Within r²SCANh, Li3AsSe4 (space group I-42m) is found to have a calculated energy gap of 2.40 eV.

rhombohedral KBe4P3 (10-14) (space group R-3m) was studied in r2SCAN, where its VBM depth below vacuum equals 3.76 eV.

Within r2SCAN, SbSi2As9Te3Se3 (space group R3) is found to have a formation energy per atom of -0.11 eV per atom.

The (11-20) surface of TbCrSi (space group P-62m) was studied in r2SCAN, where its surface energy equals 1.58 J m-2.

Within r2SCAN, rhombohedral magnesium zirconate (MgZrO3) (space group R-3) is found to have a calculated direct gap E_g^dir of 5.12 eV.

cubic Bi2Ge2O7 (331) (space group Fd-3m) was studied in r2SCAN (remark: may be polar), where its surface energy equals 0.72 J m-2.

wurtzite-derived zinc silicon nitride was studied in r²SCANh, where its formation energy per atom equals -0.99 eV per atom.

Within r²SCAN+U, Mo31SiO47N (space group P1) is found to have a maximum local magnetic moment of 1.71 μ_B and a lowest energy among non-FM spin configurations, referenced to FM of -217 meV per magnetic atom.

rutile-type iron dioxide was studied in r2SCAN, where its G-modulus equals 71 GPa and its Young's modulus (Y) equals 181 GPa.

hexagonal Mo2ZnN (20-21) (space group P6_3/mmc) was studied in PBEsol (remark: perhaps lowered by a distortion), where its surface energy equals 2.20 J m-2.

Within RPBE, the (112) surface of TbNiIrAs2 (space group P4/nmm) is found to have a RPBE adsorption energy of O of 0.40 eV, a ΔE_CO* (RPBE) of -1.39 eV and a difference in adsorption energy (O minus CO) calculated with the RPBE functional of 1.79 eV.

orthorhombic Rh4GeB (001) (space group Pnma) was studied in r2SCAN, where its E_vac − E_F equals 4.80 eV.

orthorhombic Zr3AlGe2Si3 (space group Cmcm) was studied in r2SCAN, where its volumetric mass density equals 5.62 g/cm^3, its energy relative to competing phases equals 5 meV atom⁻¹, its cohesive energy equals 5.37 eV per atom and its density of states at the Fermi level equals 0.23 per eV per atom.

Within r²SCAN+rVV10, orthorhombic HgBe2Te3 (space group Pmn2_1) is found to have a G-modulus of 28 GPa and a Young's modulus (Y) of 71 GPa.

Within r2SCAN, monoclinic MgBeAl4Si2N8 (space group Pm) is found to have a G-modulus of 132 GPa and a Young's modulus (Y) of 326 GPa.

Within r²SCAN+rVV10, monoclinic Ca4PBr5 (space group P2_1/m) is found to have a G-modulus of 14 GPa and a Young's modulus (Y) of 35 GPa.